Relaxed structures from a DFT study of the aqueous equilibrium [Cu(C3H4N2)2(H2O)3]²⁺ ⇌ [Cu(C3H4N2)2(OH)(H2O)2]⁺ + H⁺; ligand, in any protonation state: imidazole

They can include metastable forms and fragments. Learned potentials proposed many of the starting structures.

A dissolved species (6 C, 1 Cu, 13 H, 4 N and 3 O atoms, charge +1, doublet), relaxed in B3LYP-D4 in a continuum of water:
27
pbc="F F F"
Cu -0.908 0.768 0.486
C 0.278 -3.183 -0.185
C 0.129 -1.871 -0.553
N -0.489 -1.186 0.475
C -0.707 -2.062 1.449
N -0.256 -3.277 1.082
H 0.706 -4.039 -0.699
H 0.423 -1.378 -1.476
H -1.179 -1.854 2.407
C 3.199 1.256 -0.23
C 2.134 0.702 0.433
N 0.966 1.231 -0.082
C 1.312 2.085 -1.037
N 2.655 2.123 -1.152
H 4.272 1.115 -0.13
H 2.127 -0.034 1.232
H 0.634 2.674 -1.649
O -1.846 0.571 -1.731
O -1.454 2.577 0.749
O -2.741 0.294 1.435
H -3.299 1.089 1.418
H -2.488 1.286 -1.857
H -0.711 3.179 0.602
H 3.174 2.697 -1.815
H -3.258 -0.398 0.99
H -0.304 -4.121 1.651
H -2.368 -0.242 -1.813

A dissolved species (6 C, 1 Cu, 11 H, 4 N and 2 O atoms, charge +1, doublet), relaxed in B3LYP-D4 in a continuum of water:
24
pbc="F F F"
Cu -0.799 0.969 -0.748
C 1.776 -2.282 -1.165
C 1.44 -1.046 -0.678
N 0.187 -0.705 -1.156
C -0.228 -1.715 -1.915
N 0.708 -2.682 -1.938
H 2.66 -2.9 -1.034
H 2.004 -0.386 -0.025
H -1.176 -1.774 -2.444
C -0.02 0.044 3.25
C -0.475 -0.259 1.992
N -0.326 0.855 1.188
C 0.209 1.812 1.938
N 0.406 1.352 3.188
H 0.035 -0.542 4.163
H -0.892 -1.189 1.615
H 0.461 2.819 1.613
O -1.389 1.039 -2.747
O -1.756 2.592 -0.599
H -0.687 0.885 -3.4
H -1.838 2.86 0.327
H 0.632 -3.562 -2.447
H -1.738 1.927 -2.934
H 0.809 1.888 3.956

A dissolved species (6 C, 1 Cu, 9 H, 4 N and 1 O atoms, charge +1, doublet), relaxed in B3LYP-D4 in a continuum of water:
21
pbc="F F F"
Cu 0.064 1.343 -1.004
C -0.467 0.207 2.942
C -0.412 -0.069 1.601
N -0.126 1.105 0.926
C -0.011 2.071 1.836
N -0.211 1.556 3.061
H -0.663 -0.424 3.805
H -0.556 -1.012 1.082
H 0.211 3.117 1.638
C -0.236 -2.522 -2.394
C -0.724 -1.253 -2.224
N 0.23 -0.502 -1.559
C 1.271 -1.3 -1.327
N 1.018 -2.523 -1.822
H -0.66 -3.406 -2.862
H -1.679 -0.832 -2.528
H 2.188 -1.025 -0.811
O 0.068 3.134 -1.343
H -0.177 2.085 3.932
H 1.655 -3.317 -1.778
H -0.783 3.565 -1.171

A dissolved species (6 C, 1 Cu, 13 H, 4 N and 3 O atoms, charge +1, doublet), relaxed in B3LYP-D4 in a continuum of water:
27
pbc="F F F"
Cu -0.943 0.782 0.37
C 0.357 -3.187 0.182
C 0.21 -1.923 -0.328
N -0.488 -1.153 0.584
C -0.756 -1.932 1.625
N -0.259 -3.166 1.415
H 0.832 -4.08 -0.213
H 0.555 -1.518 -1.275
H -1.295 -1.64 2.524
C 2.691 2.088 -1.28
C 1.32 2.028 -1.244
N 0.939 1.238 -0.177
C 2.049 0.828 0.423
N 3.126 1.325 -0.219
H 3.379 2.591 -1.953
H 0.593 2.489 -1.906
H 2.108 0.183 1.297
O -1.744 0.35 -1.863
O -1.52 2.599 0.457
O -2.82 0.363 1.254
H -3.383 1.145 1.13
H -2.384 1.036 -2.109
H -0.784 3.194 0.256
H 4.096 1.16 0.043
H -3.301 -0.373 0.842
H -0.329 -3.948 2.063
H -2.249 -0.477 -1.898

A dissolved species with 12 outer waters (6 C, 1 Cu, 37 H, 4 N and 15 O atoms, charge +1, doublet), relaxed in B3LYP-D4 in a continuum of water:
63
pbc="F F F"
Cu 0.418 1.093 -0.317
C 2.563 -2.479 -0.653
C 2.15 -1.259 -1.13
N 1.396 -0.637 -0.155
C 1.359 -1.462 0.888
N 2.053 -2.582 0.622
H 3.159 -3.268 -1.105
H 2.338 -0.796 -2.094
H 0.848 -1.28 1.829
C 3.38 3.414 -2.162
C 2.073 3.047 -1.951
N 2.043 2.062 -0.983
C 3.302 1.844 -0.615
N 4.134 2.644 -1.307
H 3.827 4.142 -2.834
H 1.168 3.414 -2.428
H 3.633 1.125 0.13
O -0.301 0.417 -2.509
O -0.67 2.72 -0.244
O -1.139 0.21 0.762
H -1.481 0.926 1.343
H -1.107 0.964 -2.62
H -0.144 3.513 -0.421
H 5.166 2.668 -1.21
H -1.899 0.018 0.142
H 2.137 -3.38 1.281
H -0.621 -0.504 -2.368
O -3.182 -0.24 -0.911
H -3.994 -0.268 -0.356
H -3.15 0.632 -1.37
O -3.838 -3.012 1.03
H -3.484 -3.164 0.14
H -4.411 -2.215 0.94
O -1.929 -1.766 2.592
H -2.569 -2.28 2.041
H -1.482 -1.174 1.948
O -2.456 2.119 -2.072
H -2.872 2.875 -2.509
H -1.818 2.484 -1.381
O -5.153 -0.568 0.948
H -6.098 -0.357 0.957
H -4.748 -0.12 1.737
O 6.959 2.739 -1.106
H 7.377 1.869 -1.205
H 7.286 3.069 -0.254
O 1.751 0.728 -4.332
H 2.294 1.431 -3.944
H 1.01 0.617 -3.69
O -1.365 -2.079 -1.837
H -0.842 -2.345 -1.065
H -2.113 -1.558 -1.466
O -3.723 0.451 3.017
H -3.2 1.202 2.668
H -3.095 -0.304 3.018
O 1.9 -4.586 2.589
H 1.156 -4.172 3.096
H 2.642 -4.62 3.212
O -0.152 -3.361 3.929
H -0.8 -2.805 3.424
H -0.694 -3.955 4.468
O -2.021 2.54 1.984
H -1.499 2.767 1.148
H -1.475 2.848 2.722

A dissolved species with 12 outer waters (6 C, 1 Cu, 39 H, 4 N and 16 O atoms, charge +1, doublet), relaxed in B3LYP-D4 in a continuum of water:
66
pbc="F F F"
Cu 0.012 0.71 -0.059
C 1.187 -3.126 -1.258
C 1.011 -1.78 -1.476
N 0.532 -1.203 -0.316
C 0.43 -2.176 0.582
N 0.817 -3.347 0.049
H 1.54 -3.923 -1.907
H 1.196 -1.198 -2.374
H 0.092 -2.074 1.607
C 3.015 2.344 -2.486
C 1.706 2.212 -2.09
N 1.654 1.321 -1.037
C 2.9 0.926 -0.801
N 3.748 1.525 -1.658
H 3.477 2.937 -3.271
H 0.813 2.686 -2.487
H 3.211 0.219 -0.035
O -1.468 0.793 -1.946
O -0.43 2.543 0.461
O -1.547 0.031 1.106
H -2.236 0.681 1.417
H -2.184 1.359 -1.592
H 0.142 3.144 -0.037
H 4.775 1.386 -1.686
H -2.064 -0.715 0.694
H 0.805 -4.227 0.59
H -1.825 -0.117 -2.053
O 1.839 0.449 2.901
H 1.499 1.369 2.905
H 1.051 -0.065 3.177
O -3.041 -1.913 0.03
H -2.797 -1.962 -0.922
H -2.824 -2.785 0.392
O 0.492 -5.194 2.162
H 0.123 -4.54 2.805
H -0.197 -5.87 2.073
O 0.414 2.863 2.903
H 0.731 3.772 3.008
H 0.076 2.786 1.948
O -1.715 1.918 4.276
H -0.921 2.355 3.869
H -1.897 2.405 5.094
O -2.874 2.782 -0.431
H -1.92 2.787 -0.097
H -3.02 3.651 -0.831
O -2.054 -1.889 -2.541
H -2.134 -1.704 -3.512
H -1.165 -2.264 -2.428
O -3.427 1.661 2.088
H -2.905 1.967 2.863
H -3.358 2.342 1.389
O -0.682 -0.662 3.609
H -1.049 0.089 4.119
H -1.004 -0.486 2.693
O -0.528 -3.392 4.022
H -0.084 -3.519 4.874
H -0.594 -2.413 3.914
O -0.705 1.149 -4.543
H 0.262 1.08 -4.573
H -0.932 1.111 -3.58
O 6.551 1.09 -1.686
H 7.088 1.898 -1.635
H 6.861 0.644 -2.49
O -2.032 -1.18 -5.171
H -2.884 -0.939 -5.565
H -1.552 -0.324 -5.045
